Computed values

LuZrTaV (Pmm2, no. 25)
functional: SCAN
electronic DOS in a window of about ±0.2 eV centered on the Fermi energy: 0.953 states/eV per atom
average Fermi velocity: 3.327 10⁵ m/s

HfSSe (P63mc, no. 186), at 1 GPa
functional: rev-vdW-DF2
electronic DOS in a window of about ±0.2 eV centered on the Fermi energy: 0.151 states/eV per atom

LiBaTiH6 (F-43m, no. 216)
functional: WC
electronic DOS in a window of about ±0.2 eV centered on the Fermi energy: 0.691 states/eV per atom
spin polarization P close to the Fermi level: 100 %
largest on-site spin moment: 0.546 Bohr magnetons

Hg2STe (R3m, no. 160)
functional: r2SCAN+rVV10
electronic DOS in a window of about ±0.2 eV centered on the Fermi energy: 0.054 states/eV per atom

MgGd2Ge2 (P4/mbm), +1.5% uniaxial strain along [001], other dimensions held
functional: DFT-PBE
remark: doubtful
electronic DOS in a window of about ±0.2 eV centered on the Fermi energy: 0.355 states/eV per atom
spin polarization P close to the Fermi level: -6.40 %

Ru3PtPdSi5 (P4mm)
functional: optB86b-vdW
remark: doubtful
electronic DOS in a window of about ±0.2 eV centered on the Fermi energy: 0.270 states/eV per atom

α-Zr
functional: rSCAN
electronic DOS in a window of about ±0.2 eV centered on the Fermi energy: 0.854 states/eV per atom
average Fermi velocity: 3.760 10⁵ m/s

Ru
functional: MS2
electronic DOS in a window of about ±0.2 eV centered on the Fermi energy: 0.786 states/eV per atom

AuZn2 (I4/mmm, no. 139), +1.5% uniaxial strain along [110]
functional: revPBE
electronic DOS in a window of about ±0.2 eV centered on the Fermi energy: 0.264 states/eV per atom
average Fermi velocity: 11.96 10⁵ m/s

Fe2Co5 (I4/mmm, no. 139), -1% biaxial strain in the (001) plane
functional: DFT (LDA)
remark: doubtful
electronic DOS in a window of about ±0.2 eV centered on the Fermi energy: 1.526 states/eV per atom
spin polarization P close to the Fermi level: -10.55 %
largest on-site spin moment: 1.278 Bohr magnetons
elastic strain energy: 2.716 meV atom⁻¹
direction-averaged in-plane stress σip (positive for tension): -4.609 GPa

InAlNSb (P3m1, no. 156)
functional: DFT (r2SCAN)
electronic DOS in a window of about ±0.2 eV centered on the Fermi energy: 0.206 states/eV per atom

AgCu2Al (R3m, no. 160), at 6 GPa
functional: DFT-PBEsol
electronic DOS in a window of about ±0.2 eV centered on the Fermi energy: 0.263 states/eV per atom

CuInSe2 (R3m), +2% uniaxial strain along [11-20], other dimensions held
functional: DFT-PBEsol
electronic DOS in a window of about ±0.2 eV centered on the Fermi energy: 0.134 states/eV per atom
elastic strain energy: 2.745 meV atom⁻¹
uniaxial stress (tension positive): 1.808 GPa

TaP (P-6m2), on the lattice of MoP
functional: AM05
electronic DOS in a window of about ±0.2 eV centered on the Fermi energy: 0.155 states/eV per atom
average Fermi velocity: 4.573 10⁵ m/s

ZrPtNi2Si4 (Pm, no. 6), +1.5% shear strain between [010] and [001]
functional: optB88-vdW
electronic DOS in a window of about ±0.2 eV centered on the Fermi energy: 0.394 states/eV per atom

CaCeFe2O6 (R32), at 2 GPa
functional: PBEsol+U
electronic DOS in a window of about ±0.2 eV centered on the Fermi energy: 0.236 states/eV per atom
spin polarization P close to the Fermi level: 100 %
largest on-site spin moment: 4.231 Bohr magnetons

PbSiBi2 (R3m, no. 160)
functional: revTPSS
electronic DOS in a window of about ±0.2 eV centered on the Fermi energy: 0.405 states/eV per atom
average Fermi velocity: 6.001 10⁵ m/s

NbZrO4 (P-4m2, no. 115), -1% biaxial strain in the (110) plane
functional: DFT-PBEsol
electronic DOS in a window of about ±0.2 eV centered on the Fermi energy: 0.634 states/eV per atom

HfZrSe2Te2 (Pm), +2% uniaxial strain along [010], other dimensions held
functional: DFT (LDA)
electronic DOS in a window of about ±0.2 eV centered on the Fermi energy: 0.185 states/eV per atom

BaSrTiNbO6 (F-43m, no. 216)
functional: DFT-PBEsol
electronic DOS in a window of about ±0.2 eV centered on the Fermi energy: 0.199 states/eV per atom

HfZrVTe6 (P3m1), +3% uniaxial strain along [1-100]
functional: DFT (LDA)
electronic DOS in a window of about ±0.2 eV centered on the Fermi energy: 0.515 states/eV per atom
spin polarization P close to the Fermi level: 38.05 %
largest on-site spin moment: 1.242 Bohr magnetons

Ge3CdS2Te2 (P4/mmm)
functional: DFT-PBE
remark: doubtful
electronic DOS in a window of about ±0.2 eV centered on the Fermi energy: 0.167 states/eV per atom

Ba2ZrTiSe6 (Pmm2, no. 25), at 6 GPa
functional: AM05
remark: doubtful: the k-mesh, or the interpolation on it, may be too coarse
electronic DOS in a window of about ±0.2 eV centered on the Fermi energy: 0.140 states/eV per atom

MoRu (P-6m2, no. 187)
functional: DFT-PBE
electronic DOS in a window of about ±0.2 eV centered on the Fermi energy: 0.934 states/eV per atom
average Fermi velocity: 4.948 10⁵ m/s

Ni2NCl (P3m1, no. 156)
functional: DFT-PBE
electronic DOS in a window of about ±0.2 eV centered on the Fermi energy: 0.773 states/eV per atom
average Fermi velocity: 2.513 10⁵ m/s

Ti2Ru4PtAl3 (R3m, no. 160), -3% uniaxial strain along [0001]
functional: DFT-PBE
electronic DOS in a window of about ±0.2 eV centered on the Fermi energy: 0.330 states/eV per atom
elastic strain energy: 12.02 meV atom⁻¹
uniaxial stress (tension positive): -9.271 GPa

Cr2FeRuN (P4/mmm, no. 123), at 4.5 GPa
functional: DFT-PBEsol
electronic DOS in a window of about ±0.2 eV centered on the Fermi energy: 1.169 states/eV per atom

MoCSi (I4mm, no. 107), +3% biaxial strain in the (001) plane
functional: DFT (LDA)
electronic DOS in a window of about ±0.2 eV centered on the Fermi energy: 0.727 states/eV per atom
average Fermi velocity: 4.143 10⁵ m/s

TiZrN2 (P4/mmm, no. 123)
functional: WC
electronic DOS in a window of about ±0.2 eV centered on the Fermi energy: 0.404 states/eV per atom
average Fermi velocity: 7.487 10⁵ m/s

PtCd2Zn (P4/mmm, no. 123), -1% uniaxial strain along [001]
functional: optB88-vdW
electronic DOS in a window of about ±0.2 eV centered on the Fermi energy: 0.371 states/eV per atom
average Fermi velocity: 9.329 10⁵ m/s
uniaxial stress (tension positive): -1.394 GPa

AlB2-type TiB2 (P6/mmm)
functional: PW91
electronic DOS in a window of about ±0.2 eV centered on the Fermi energy: 0.131 states/eV per atom

BaCaSb4 (Pm, no. 6), -1% biaxial strain in the (100) plane
functional: PW91
electronic DOS in a window of about ±0.2 eV centered on the Fermi energy: 0.250 states/eV per atom